ZnGaInO4 (space group P2/m, no. 10), defect pair of a Li-for-Zn substitution and an Al-for-Zn substitution (Li_Zn–Al_Zn), ordered cation arrangement, most stable geometry at each charge q
functional: HSE06
remark: the supercell may bias an open shell's anisotropy; not checked against measurements
thermodynamic transition level ε(+1/0) relative to the valence band maximum at a hydrostatic volumetric strain of -1.5%: 0.203 eV
thermodynamic transition level ε(+1/0) relative to the valence band maximum at a hydrostatic volumetric strain of +1.5%: 0.339 eV
CTL (+1/0) referenced to the valence band edge, -2% in-plane biaxial strain on (001): 0.422 eV
CTL (+1/0) referenced to the valence band edge, +2% in-plane biaxial strain on (001): 0.124 eV
(+1/0) charge transition level above the VBM at -1% strain under uniaxial stress along [100]: 0.280 eV
(+1/0) charge transition level above the VBM at +1% strain under uniaxial stress along [100]: 0.266 eV